MgCo2Mn2O8 (space group Imm2)
functional: r2SCAN+U
elastic shear modulus: 74 GPa
Young's modulus E: 191 GPa

MoTe2O7 (space group P21/c)
functional: DFT-r2SCAN
elastic shear modulus: 23 GPa
Young's modulus E: 55 GPa

antiperovskite Ce3AlN
functional: DFT-r2SCAN
elastic shear modulus: 47 GPa
Young's modulus E: 113 GPa

pyrochlore Er2V2O7
functional: DFT-r2SCAN
elastic shear modulus: 101 GPa
Young's modulus E: 262 GPa

Y5Ge3 (space group P63/mcm)
functional: DFT-r2SCAN
elastic shear modulus: 55 GPa
Young's modulus E: 133 GPa

Mn5Ga2B2 (space group Cmce)
functional: DFT-r2SCAN
elastic shear modulus: 78 GPa
Young's modulus E: 193 GPa

MoTeSe (space group P-3m1)
functional: r2SCAN+rVV10
elastic shear modulus: 32 GPa
Young's modulus E: 77 GPa

Ca6HfO8 (space group Fm-3m)
functional: r2SCAN+rVV10
elastic shear modulus: 76 GPa
Young's modulus E: 186 GPa